Computed values

Task: estimate the r2SCAN result for interstitial H at the (110) twin boundary in monoclinic HfO2 (charge state q = -1, one solute per 1.15 nm² of boundary) (remark: not checked against measurements; no finite-size charge correction).
Answer: E_seg,min (bulk interstitial reference in HfO2, negative = bound) -0.37 eV